Calculated properties

crystal	symmetry	system	functional	remark	dislocation binding energy for a Fermi level 0.34 eV above the valence band maximum, positive if attractive [eV]	dislocation binding energy for a Fermi level 1.66 eV above the valence band maximum, positive if attractive [eV]
cubic SiC (silicon carbide)	F-43m, cubic	substitutional P on the C site at the Si core of the Lomer edge dislocation, Burgers vector 1/2⟨110⟩, line along ⟨110⟩, glide plane (001), core structure: 5/7 ring, one defect per 12.3 Å of line	DFT (r2SCAN)	this method missed its lab check in Si; the crystal between the cell's cores is strongly sheared	3.19	3.19